C6H6I2N2O (P-1) | r²SCAN+rVV10 | elastic constant (C45): -9.0 GPa | elastic constant (C46): -3.2 GPa | elastic constant (C56): 1.0 GPa
V2MnS4 (C2/m) | r²SCAN | elastic constant (C46): -3.8 GPa